DFT results

DFT-PBEsol predicts that Ga₂In₈AsPSb₈ (space group C222, #21) has a formation energy of -0.09 eV per atom. r²SCAN+SOC predicts that SnIn₂C (space group P6₃/mmc, #194) has a theoretical band gap of 0.00 eV. rVV10 predicts that AgSb₂F₁₂ (space group P1̄, #2) has a theoretical band gap of 0.00 eV. DFT-HSE06 gives InNbO4 (space group P2/c) (+0.8% uniaxial strain along [100]) a theoretical band gap of 4.78 eV. DFT-r2SCAN gives Li2Al2SiS6 (space group Cc) a volume of 20.6 Å³ per atom. DFT-PBEsol gives Sc₃P₂Bi (space group P6₃/mmc, #194) (-4.5% axial strain along [0001] at fixed cross-section) (remark: doubtful: the average over energy may be far from the value at the Fermi level itself, and can even change the other way) a density of states within about 0.4 eV of the Fermi level of 0.378 states/eV per atom. DFT-r2SCAN gives AlSnIr₂Fe₂Ti₂ (space group P4̄m2, #115) (-2% strain applied along the [110] axis) a volume of 14.0 Å³ per atom. PET-OMat-S (machine-learned potential) predicts that ZnPtCoO₄ (space group Imma, #74) has a volume of 11.5 Å³ per atom. SCAN predicts that MnZrGe (space group I4/mmm, #139) (+2.25% strain applied along the [001] axis) has a theoretical band gap of 0.00 eV. vdW-DF-cx predicts that IrRuCa₂O₆ (space group C2/m, #12) (remark: doubtful) has a volume of 11.2 Å³ per atom. DFT-PBEsol gives ScNi2B2C (space group I4/mmm) a formation energy of -0.53 eV per atom. rVV10 gives C₁₀H₁₂O₈ (space group P1̄, #2) (under an applied pressure of 1.5 GPa) (remark: doubtful) an electron effective mass of 4.51 electron masses.